DFT results

Calculations on the 197Au nuclear gamma resonance (NGR) spectrum of cubic NiRhAuSn (F-43m) with r²SCAN yield a quadrupole splitting ΔE_Q of Au of 0.00 mm/s.
Calculations on orthorhombic Ca2ZnGa3 (Fmmm) with r²SCAN yield an average Bader volume of Ca of 14.2 Å3, an average Bader volume of Zn of 22.4 Å3 and an average Bader volume of Ga of 26.0 Å3.